Computed values

According to PBEsol on HSE06 geometries, Y on C's site in C in Fd-3m (charge 0, spin 1/2, about Cs symmetry, nucleus: C with 4 C at 1.49 to 1.59 Å and 1 Y at 2.43 Å, 1.49 Å from the atom with the most spin, mean of 2 alike) has a ¹³C Fermi contact term a of -9.19 MHz, a dipolar part of the ¹³C hyperfine interaction, (A∥ − A_iso)/2 of 1.31 MHz and a spin density integrated over the atom's Voronoi cell of 0.006 electrons.